Calculated properties

At the r2SCAN level, a substrate-free layer, 0.75 nm thick, parallel to the (101) plane of W<sub>2</sub>N (ditungsten nitride) (I4<sub>1</sub>/amd) (12 atomic layers, both faces W-terminated and cut 0.94 Å above the next N/W layer, 300 K, current along [010], by projection on atomic spheres) (remark: magnetic here, unlike the bulk, perhaps spuriously; functionals differ widely on its moments; another spin state competes) shows a ballistic conductance projected onto layer 1 from the top (W), normalised to the total of 19.0 %, a ballistic conductance projected onto layer 2 from the top (W), normalised to the total of 7.4 %, a ballistic conductance projected onto layer 3 from the top (N), normalised to the total of 2.4 %, a ballistic conductance projected onto layer 4 from the top (N), normalised to the total of 1.6 %, a ballistic conductance projected onto layer 5 from the top (W), normalised to the total of 9.5 % and a ballistic conductance projected onto layer 6 from the top (W), normalised to the total of 10.0 %. According to PBEsol, a substrate-free layer, 0.8 nm thick, parallel to the (111) plane of Ni (nickel) (Fm-3m) (4 atomic layers, 300 K, current along [10-1], by projection on atomic spheres) has a ballistic conductance projected onto layer 1 from the top, normalized to the total of 26.8 % and a ballistic conductance projected onto layer 2 from the top, normalized to the total of 23.2 %.